Calculated properties

H3PO4 + Si(OSiH3)4 = Si(OSiH3)3(OP(O)(OH)2) + SiH3(OH) (aqueous, forward reaction), undissociated molecules at 1 mol/L in pure water, no explicit solvent by ωB97M-V/C-PCM//B3LYP-D4 (remark: checked against only a few measurements) => ΔG at 25 °C 19.3 kJ/mol
aqueous reaction H2O + H10OSi5 (SMILES O[SiH]1[SiH2][SiH2][SiH2][SiH2]1) → SiH(OH)2(SiH2SiH2SiH2SiH3), undissociated molecules at 1 mol/L in pure water, no explicit solvent by PBE0-D3(BJ)/SMD//B3LYP-D4 (remark: checked against only a few measurements) => ΔG at 25 °C -69.9 kJ/mol
reaction H2O + SiCl(OH)(OSiH3)2 → HCl + Si(OH)2(OSiH3)2 in aqueous solution, undissociated molecules at 1 mol/L in pure water, no explicit solvent by DLPNO-CCSD(T)/CBS//B3LYP-D4 plus ωB97M-V/SMD solvation (remark: checked against only a few measurements) => ΔG at 25 °C -12.9 kJ/mol
reaction HF + Si(OH)3(SnH3) → SiF(OH)3 + SnH4 in aqueous solution, undissociated molecules at 1 mol/L in pure water, no explicit solvent by ωB97M-V/C-PCM//B3LYP-D4 (remark: checked against only a few measurements) => ΔG at 25 °C -143.4 kJ/mol
reaction B(OH)2(NHBH2) + H2O → BH2(NH2) + B(OH)3 in aqueous solution, undissociated molecules at 1 mol/L in pure water, no explicit solvent by ωB97M-V/C-PCM//B3LYP-D4 (remark: checked against only a few measurements) => ΔG at 25 °C -50.4 kJ/mol
aqueous reaction CH3C(O)OOH + H8OSi4 (SMILES O[SiH]1[SiH2][SiH2][SiH2]1) → CH3COOH + H8O2Si4 (SMILES O[SiH]1O[SiH2][SiH2][SiH2]1), undissociated molecules at 1 mol/L in pure water, no explicit solvent by ωB97M-V/C-PCM//B3LYP-D4 (remark: checked against only a few measurements) => ΔG at 25 °C -552.3 kJ/mol
the aqueous reaction HCl + Ge(OH)3(OGeH3) → GeH3(OH) + GeCl(OH)3, undissociated molecules at 1 mol/L in pure water, no explicit solvent by ωB97M-V/SMD//B3LYP-D4 (remark: checked against only a few measurements) => ΔG at 25 °C -27.7 kJ/mol, electronic reaction energy ΔE -28.1 kJ/mol
reaction of Si(OH)3(OSi(OH)3) with NH3 in water to yield Si(OH)3(NH2) and Si(OH)4, undissociated molecules at 1 mol/L in pure water, no explicit solvent by r²SCAN-D4/SMD//B3LYP-D4 (remark: checked against only a few measurements) => ΔG at 25 °C 46.5 kJ/mol
reaction HF + Ga(OH)2(NH2)(H2O) → NH3 + GaF(OH)2(H2O) in aqueous solution, undissociated molecules at 1 mol/L in pure water, no explicit solvent by ωB97M-V/SMD//B3LYP-D4 (remark: checked against only a few measurements; the continuum hydrates HF too weakly) => ΔG at 25 °C -1.8 kJ/mol, electronic reaction energy ΔE 3.5 kJ/mol
reaction H2O + [BF(OH)3]⁻ → HF + [B(OH)4]⁻ in aqueous solution, undissociated molecules at 1 mol/L in pure water, no explicit solvent by r²SCAN-D4/SMD//B3LYP-D4 (remark: ωB97M-V favors borates' fluorination far too much, to judge by measurements; the continuum hydrates HF too weakly) => ΔG at 25 °C 58.1 kJ/mol
reaction H2O + SiH(OH)(SiH3)(OSiH3) → Si(OH)2(SiH3)(OSiH3) + H2 in aqueous solution, undissociated molecules at 1 mol/L in pure water, no explicit solvent by r²SCAN-D4/SMD//B3LYP-D4 (remark: checked against only a few measurements) => ΔG at 25 °C -97.3 kJ/mol
aqueous conversion of H3PO4 and SiF(OH)3 into HF and Si(OH)3(OP(O)(OH)2), undissociated molecules at 1 mol/L in pure water, no explicit solvent by DLPNO-CCSD(T)/CBS//B3LYP-D4 plus ωB97M-V/SMD solvation (remark: checked against only a few measurements; the continuum hydrates HF too weakly) => ΔG at 25 °C 40.9 kJ/mol
reaction HF + SiCl(OH)2(OSiH3) → HCl + SiF(OH)2(OSiH3) in aqueous solution, undissociated molecules at 1 mol/L in pure water, no explicit solvent by LC-ωPBE-D3(BJ)/SMD//B3LYP-D4 (remark: checked against only a few measurements; the continuum hydrates HF too weakly) => ΔG at 25 °C -41.2 kJ/mol
reaction CH3C(O)OOH + SiF(OH)2(SiH3) → CH3COOH + SiF(OH)2(OSiH3) in aqueous solution, undissociated molecules at 1 mol/L in pure water, no explicit solvent by DLPNO-CCSD(T)/CBS//B3LYP-D4 plus ωB97M-V/SMD solvation (remark: checked against only a few measurements) => ΔG at 25 °C -556.6 kJ/mol
the aqueous reaction HF + SiF2(NH2)(NHSiH3) → SiH3(NH2) + SiF3(NH2), undissociated molecules at 1 mol/L in pure water, no explicit solvent by LC-ωPBE-D3(BJ)/SMD//B3LYP-D4 (remark: checked against only a few measurements; the continuum hydrates HF too weakly) => ΔG at 25 °C -52.3 kJ/mol
aqueous reaction H2SO4 + In(OH)2(OIn(OH)2(H2O))(H2O) → S(O)2(OH)(OIn(OH)2(H2O)) + In(OH)3(H2O), undissociated molecules at 1 mol/L in pure water, no explicit solvent by PBE0-D3(BJ)/SMD//B3LYP-D4 (remark: checked against only a few measurements) => ΔG at 25 °C -53.3 kJ/mol
aqueous reaction H3PO4 + H8O6Si4 (SMILES O[Si]1(O)O[SiH2]O[SiH2]O[SiH2]O1) → Si(OH)2(OP(O)(OH)2)(OSiH2OSiH2OSiH2OH), undissociated molecules at 1 mol/L in pure water, no explicit solvent by DLPNO-CCSD(T)/CBS//B3LYP-D4 plus ωB97M-V/SMD solvation (remark: checked against only a few measurements) => ΔG at 25 °C 27.4 kJ/mol
reaction HF + SiH3(GeH3) → GeH2F(SiH3) + H2 in aqueous solution, undissociated molecules at 1 mol/L in pure water, no explicit solvent by PBE0-D3(BJ)/SMD//B3LYP-D4 (remark: checked against only a few measurements; the continuum hydrates HF too weakly) => ΔG at 25 °C -16.9 kJ/mol
reaction H2O + Si(OH)3(NHSiH3) → SiH3(NH2) + Si(OH)4 in aqueous solution, undissociated molecules at 1 mol/L in pure water, no explicit solvent by ωB97M-V/SMD//B3LYP-D4 (remark: checked against only a few measurements) => ΔG at 25 °C -37.4 kJ/mol, electronic reaction energy ΔE -22.4 kJ/mol
reaction NH3 + In(OH)2(OIn(OH)2(H2O))(H2O) → In(OH)2(NH2)(H2O) + In(OH)3(H2O) in water, undissociated molecules at 1 mol/L in pure water, no explicit solvent by LC-ωPBE-D3(BJ)/SMD//B3LYP-D4 (remark: checked against only a few measurements) => ΔG at 25 °C -6.9 kJ/mol
aqueous reaction H8F2O5Si5 (SMILES F[Si]1(F)O[SiH2]O[SiH2]O[SiH2]O[SiH2]O1) + H2O → SiF2(OH)(OSiH2OSiH2OSiH2OSiH2OH), undissociated molecules at 1 mol/L in pure water, no explicit solvent by LC-ωPBE-D3(BJ)/SMD//B3LYP-D4 (remark: checked against only a few measurements) => ΔG at 25 °C 24.2 kJ/mol
reaction Si(OH)(CH3)2(OSiH3) + H2O → Si(OH)2(CH3)2 + SiH3(OH) in aqueous solution, undissociated molecules at 1 mol/L in pure water, no explicit solvent by ωB97M-V/C-PCM//B3LYP-D4 (remark: checked against only a few measurements) => ΔG at 25 °C 7.4 kJ/mol
aqueous reaction H3PO4 + Si(OH)3(OSi(OH)2(NHSiH3)) → SiH3(NH2) + Si(OH)2(OSi(OH)3)(OP(O)(OH)2), undissociated molecules at 1 mol/L in pure water, no explicit solvent by PBE0-D3(BJ)/SMD//B3LYP-D4 (remark: checked against only a few measurements) => ΔG at 25 °C -38.9 kJ/mol
reaction CH3C(O)OOH + [SiH2(OH)(BH3)]⁻ → CH3COOH + [SiH2(OH)(OBH3)]⁻ in aqueous solution, undissociated molecules at 1 mol/L in pure water, no explicit solvent by DLPNO-CCSD(T)/CBS//B3LYP-D4 plus ωB97M-V/SMD solvation (remark: checked against only a few measurements) => ΔG at 25 °C -489.8 kJ/mol